* La4Mg3Rh2 (P2/m): r2SCAN meta-GGA interband ε2 (0.5 eV) 83, interband ε2 (0.75 eV) 48, interband ε2 (1 eV) 36, interband ε2 (1.25 eV) 27, interband ε2 (1.5 eV) 22, interband ε2 (2 eV) 18
* orthorhombic Hf3GeC (Cmcm, no. 63): r2SCAN meta-GGA interband ε2 (3 eV) 14, interband ε2 (5 eV) 9.4